formula & symmetry & system & method & result & experiment \\
\hline
B₄P₂AsSb & #25 & ε_[001] = +2%, uniaxial & GFN1-xTB (tight binding) & ΔE vs. the undeformed cell 3.673 meV per atom; applied uniaxial stress (σ > 0 for tension) 4.467 GPa & - \\
Hf₃Nb₂Mo₃N₈ & #6 & ε_[100] = -1.5%, uniaxial & PBEsol & average volume per atom 11 Å3/atom & - \\
manganese monosulfide (MnS) & #166 & -3.6% (0001) biaxial strain, out-of-plane dimension fixed & PBEsol & total magnetic moment per atom 0.0 μ_B/atom & - \\
ordered Ba₂Zr₀.₅Ti₀.₅SnO₆ & #139 & - & rigid-ion Morse (force field) & average volume per atom 14 Å3/atom & - \\
zirconium oxide (ZrO₂) & #137 & - & GLLB-SC & calculated direct gap E_g,dir 7.323 eV & ZrO2 (tetragonal, P42/nmc): smallest direct gap 5.87 eV (film, nanostructure, 5 nm layers in Al2O3 nanolaminate, Al2O3 absorption subtracted, optical transmission and reflection) \\
Hf3ZrO8 & P-4m2 & - & PBE & calculated direct gap E_g,dir 4.472 eV & - \\
Zr₃S & #167 & - & PBEsol & average volume per atom 21 Å3/atom & - \\
ScAlO3 & R3c & +3% biaxial strain in the (0001) plane & PBEsol & unit-cell parameter a 5.222 angstrom; lattice constant c 12.85 angstrom; mass density 3.938 g/cm³; ⟨d_NN⟩ 1.948 angstrom; shortest Al–neighbor distance in the first coordination shell 1.910 angstrom; maximum first-shell Al–neighbour separation r_max 1.988 angstrom & unstrained ScAlO3 (perovskite, Pnma): density 4.28 g/cm³ \\